First-principles data

* In3Y2Ge3 in #47: DFT-r2SCAN ΔE_f -0.4 eV/atom
* NpScNdO6 in #163: DFT-r2SCAN ΔE_f -3.5 eV/atom
* Sn3InRh in #12: DFT-r2SCAN ΔE_f -0.2 eV/atom
* PaCs2Se3 in #12: r2SCAN+rVV10 ΔE_f -1.6 eV/atom
* MgAcGeCl in #166: r2SCAN+rVV10 ΔE_f -1.4 eV/atom
* In4P6S18 in #14: r2SCAN+rVV10 ΔE_f -0.5 eV/atom
* C9H13NO3 in #4: r2SCAN+rVV10 ΔE_f -0.3 eV/atom
* Na2CrCO7S in #11: r2SCAN+U ΔE_f -1.9 eV/atom
* MnCu3Te2S2 in #35: DFT-r2SCAN ΔE_f -0.3 eV/atom
* Al2Zn2Sm in #139: DFT-r2SCAN ΔE_f -0.5 eV/atom
* SnK2Cl4F2 in #12: r2SCAN+rVV10 ΔE_f -2.2 eV/atom
* In2Pd5Sb in #139: DFT-r2SCAN ΔE_f -0.5 eV/atom
* SnRh5Y2Si2 in #127: DFT-r2SCAN ΔE_f -1.0 eV/atom
* AuHf4N2S in P-6m2: DFT-r2SCAN ΔE_f -1.4 eV/atom
* U3Rb4Si4O17 in #12: r2SCAN+U ΔE_f -3.1 eV/atom
* Ga7PdLa2 in #115: DFT-r2SCAN ΔE_f -0.7 eV/atom